With hybrid DFT (HSE06), we obtain for the IrCo₂AgAl₄ (112̄0) surface (space group R3̄m) (4.2 Å slab) a density of states within about 0.2 eV of the Fermi energy of 0.576 states/eV per atom. With DFT (r2SCAN), we obtain for the (110) surface of Mg4Sc5Rh (space group P4/mmm) (9.2 Å film) a surface energy σ of 1.2 J/m². Calculations on the (11-20) surface of TlO3Cl (space group R3m) (6.0 Å film) with hybrid DFT (HSE06) yield a calculated E_g^dir of 5.936 eV. With BEEF-vdW, we obtain for a neutral La interstitial in LaPd7 (space group Fm-3m) (32-atom cell) a density of states within about 0.4 eV of the Fermi energy of 0.629 states/eV per atom. With DFT-PBEsol, we obtain for the SrZn₂ (101̄0) surface (space group P6₃/mmc) (15.0 Å slab) a density of states within about 0.2 eV of the Fermi energy of 0.572 states/eV per atom. With DFT (LDA), we obtain for the Y₅GeTe₄ (001) surface (space group I4/m) (9.0 Å slab) an electron work function of 3.4 eV. With hybrid DFT (HSE06), we obtain for Ag₅Cu (space group Amm2) a calculated band-gap energy of 0.0 eV. Calculations on a neutral bromine-site vacancy (V_{Br}) (next to 1 Br) in Cs₂AuBr₇ (space group I4/mmm) (supercell of 30 atoms) with DFT (LDA) yield a net spin magnetization integrated over the cell of 1 μB and a maximum local spin moment of 0.329 μB. Calculations on the Cs₂AgFeCl₆ double perovskite (110) surface (14.3 Å slab) with HSEsol (remark: not the ground state) yield a magnetization M of 0.5 μ_B/atom. With HSE12, we obtain for the Al₈Si (101) surface (space group I4/mmm) (7.2 Å slab) a calculated band-gap energy of 0.0 eV. With DFT (r2SCAN), we obtain for a zinc atom occupying an aluminum lattice site (Zn_{Al}) (next to 1 As, 1 Ga and 2 P) in Ga₅Al₃P₅As₃ (space group P1) (on 1 of 6 sublattice sites) a substitutional energy of 1.0 eV. With DFT (r2SCAN), we obtain for HfZrTiNi₄As₃P (space group Pm) a density ρ of 8.097 g/cm^3, a nearest-neighbor distance averaged over all atoms of 2.420 angstrom, a lattice constant a of 6.267 angstrom, a cell parameter along the b axis of 3.709 angstrom, a cell length c of 7.132 angstrom and a β angle of the conventional unit cell of 91.15 degrees. Calculations on HfZrTi₂Ni₄Si₄ (space group Cm) with SevenNet-l3i5 (machine-learned potential) (remark: doubtful: it relaxed to a cell whose proportions differ from the given one's by over 8%) yield a Voigt–Reuss–Hill shear modulus of 41.94 GPa, an E_Hill of 115.9 GPa, a maximum phonon frequency at Γ (simulation cell) of 354.8 cm^-1, an enthalpy of mixing ΔH_mix from the Amm2 end members HfTiNi₂Si₂ and ZrTiNi₂Si₂ of -0.607 meV/atom, a Poisson's ratio (Voigt–Reuss–Hill average) of 0.382 and a longitudinal wave speed c_L in a polycrystal of 5.692 km s⁻¹. Calculations on a neutral copper-site vacancy (V_{Cu}) in Co₂CuAl₂ (space group I4/mmm) (supercell of 25 atoms) with PBEsol+SOC yield a density of states within about 0.4 eV of the Fermi energy of 0.748 states/eV per atom, a net spin magnetization integrated over the cell of 11.96 μB, a maximum local spin moment of 1.258 μB and a maximum absolute site-resolved orbital moment m_orb of 0.045 μB. With DFT (r2SCAN), we obtain for the (311) surface of Mg2Si (space group Fm-3m) (22.9 Å film) a surface energy σ of 1.3 J/m². With DFT (LDA), we obtain for a bromine atom occupying a selenium lattice site (Br_{Se}) (site 2 of 4) in In₂GaSe₂S (space group P3m1) (on 1 of 16 sublattice sites) (remark: doubtful: the moment doesn't fit the electron count, so bands are partly filled on this k-mesh) a net spin magnetization integrated over the cell of 0.664 μB and a maximum local spin moment of 0.105 μB.